Computed values

Within LAK, a neutral vacancy on the lead sublattice (next to 5 S and 1 Se) in Pb₂Sn₂S₃Se (space group #1) (32-atom cell, from the pure elements) (remark: doubtful: it includes the strain energy of another functional's geometry) is found to have an E_f of 0.74 eV.
Ag2In2Te3Se (space group Fmm2) was studied in MACE-MPA-0 (machine-learned potential), where its Voigt–Reuss–Hill shear modulus equals 11.33 GPa, its VRH Young's modulus equals 30.84 GPa, its highest Gamma-point phonon wavenumber of the calculated cell equals 169.1 1/cm, its alloy formation enthalpy from the P-4m2 parent compounds AgInTe₂ and AgInSe₂ equals 0.586 meV atom⁻¹, its Poisson's ratio νH in the Hill approximation equals 0.360 and its speed of sound (longitudinal, polycrystalline) equals 3.040 km/s.
Nitrogen-site carbon (site 3 of 4) in Al₂Sc₅N₇ (space group #119) (14.3% C) was studied in DFT-PBEsol, where its lattice constant a equals 3.339 angstrom, its c-axis lattice parameter equals 33.64 angstrom, its average nearest-neighbor distance at the 4-coordinate dopant site equals 2.110 angstrom and its atomic volume change ΔΩ/Ω0 equals 2.192 %.
A neutral Cu vacancy in CuFeMn2O6 (space group R3) (40-atom cell) was studied in WC, where its total spin moment per cell equals 3 Bohr magnetons and its largest local spin magnetic moment μ_spin equals 3.738 Bohr magnetons.
Within DFT-PBE, TiIrSi₂ (space group #31) is found to have a density of states within about 0.2 eV of the Fermi energy of 0.517 states/eV per atom.
The (001) surface of NiSi (space group Pmmn) (18.7 Å film) was studied in DFT-PBE (remark: doubtful: it includes the strain energy of another functional's geometry), where its surface energy γ equals 1.81 J m⁻².
A freestanding sheet of Bi₆TeS₅Se₃ was studied in DFT-PBEsol, where its formation energy per atom equals -0.35 eV atom⁻¹.
A (001)-oriented surface of ordered Ge₀.₅Si₀.₅O₂ (space group #4) (21.1 Å film) was studied in PBE+D3, where its VBM depth below vacuum equals 7.99 eV.
Within DFT (LDA), HgTl2C2 (space group P-3m1) is found to have a density of states within about 0.4 eV of the Fermi energy of 0.476 states/eV per atom.
Within SevenNet-0+D3(BJ) (machine-learned potential), Y₄In₄AlGaN₁₀ (space group #10) is found to have a Voigt–Reuss–Hill shear modulus of 62.60 GPa, a VRH Young's modulus of 166.5 GPa, a highest Gamma-point phonon wavenumber of the calculated cell of 567.5 1/cm, an alloy formation enthalpy from the R-3m parent compounds Y₂In₂AlN₅ and Y₂In₂GaN₅ of -2.360 meV atom⁻¹, a Poisson's ratio νH in the Hill approximation of 0.330 and a speed of sound (longitudinal, polycrystalline) of 5.964 km/s.
Within MS2, a thin film exposing the (001) face of RuCoSi₂ (about 9 Å thick) is found to have a work function of 4.41 eV.
Within MACE-MPA-0 (machine-learned potential), Cu6In3Al2GaO12 (space group P-31m) is found to have a bulk modulus of 129 GPa.
A neutral vacancy on the silver sublattice in Ag₃Zn (space group #221) (32-atom cell) was studied in revPBE+D3(BJ), where its density of states within about 0.4 eV of the Fermi energy equals 0.268 states/eV per atom.
Within DFT-PBE, a neutral Sn vacancy in Zr2CSn MAX phase (space group P63/mmc) (32-atom cell, from the pure elements) (remark: doubtful: it includes the strain energy of another functional's geometry) is found to have an E_f of 2.34 eV.
Within RPBE, a (11-20)-oriented surface of ordered CdS₀.₂Se₀.₈ (space group #160) (8.7 Å film) (remark: doubtful: it includes the strain energy of another functional's geometry) is found to have a surface energy γ of 0.22 J m⁻².
A (110)-oriented surface of vacancy-ordered double perovskite Cs₂PtBr₆ (3.8 Å film) was studied in DFT (r2SCAN), where its CBM depth below vacuum equals 4.43 eV.
A neutral vacancy on the sodium sublattice in Na₂Sb₄O₁₁ (space group #167) (34-atom cell, from the pure elements) was studied in DFT (LDA) (remark: doubtful: it includes the strain energy of another functional's geometry), where its E_f equals 5.61 eV.
Within AM05, a thin film exposing the (100) face of ordered Mg₀.₅Zn₀.₅ (about 8 Å thick ({11-20} on the underlying hexagonal axes), with In for the outermost Mg) is found to have a density of states within about 0.2 eV of the Fermi energy of 0.333 states/eV per atom.
Within PW91, a (010)-oriented surface of Ni₂Cu₃Al₅ (space group #8) (8.0 Å film) is found to have a work function of 4.57 eV.
Indium-site zinc (6-fold site) in spinel AgIn₅S₈ (20% Zn) was studied in DFT (LDA), where its density of states within about 0.4 eV of the Fermi energy equals 0.310 states/eV per atom.
MgZnSn₂O₆ (space group #26) was studied in SevenNet-0 (machine-learned potential), where its cell volume per atom equals 11.5 Å^3/atom.
Aluminum-site zinc in ordered AlP₀.₅Sb₀.₅ (space group #115) (1 in 16) was studied in PW91 (remark: doubtful: it includes the strain energy of another functional's geometry), where its substitution energy E_sub equals 0.77 eV.
Within DFT (r2SCAN), a (11-20)-oriented surface of In₂AlAs₂Sb (space group #156) (4.3 Å film) is found to have a CBM depth below vacuum of 3.59 eV.
Within rev-vdW-DF2, a sheet of CuPbO2 (space group P4mm) (1 layer) is found to have a nearest-neighbor distance averaged over all atoms of 2.049 angstrom, an out-of-plane distance between the outermost atoms of 1.634 angstrom and a lattice constant a of 3.856 angstrom.